First-principles data

With ωB97M-V//ωB97X-D3(BJ), we obtain for gaseous AlMe2(iPr-amd) (name: (N,N'-diisopropylacetamidinato)dimethylaluminium) (remark: not checked against measurements; the ion is at best metastable; a dipole-bound anion wouldn't show in this basis) an EA_ad of -0.66 eV.